perovskite CaMoO3 was studied in r2SCAN+U, where its magnetic moment equals 0.00 Bohr magnetons per atom.
monoclinic YW4B in Cm was studied in r²SCAN, where its V/N equals 16.2 Å³ per atom.